DFT results

At the r2SCAN level, NaAl(SO4)2 (anhydrous sodium alum) (space group C2/m) shows an ion-clamped dielectric constant of 2.40, a frequency of the lowest Γ-point optical mode of 80 cm-1, a max. Gamma-point phonon frequency (incl. LO/TO splitting) of 1334 cm-1, an ω_min of the polar optical modes of 80 cm-1 and a birefringence in the static limit of 0.91.